A Ga atom (bonded to 4 O at 1.82 to 1.89 Å) in amorphous InGaZnO$_{4}$ cooled from the melt at 3 K/ps (sample 7, generated by quenching, no defect introduced) was studied in HSE06 on r2SCAN geometries (remark: such values missed their lab check; a learned potential made the glass), where its quadrupole interaction constant C_Q of the ⁷¹Ga nucleus equals 16.4 MHz.